Computed values

Q: What does PBEsol on r2SCAN geometries give for a substitutional gold impurity at the silicon site (Au_Si) in NiSi [Pnma] (rich limits from the elemental reference phases or the onset of spontaneous vacancy formation, neglecting secondary compound phases) (remark: not checked against measurements)?
A: The Au impurity formation energy in the Ni-rich limit, referenced to bulk Au is 0.59 eV and the Au impurity formation energy in the Si-rich limit, referenced to bulk Au is 1.77 eV.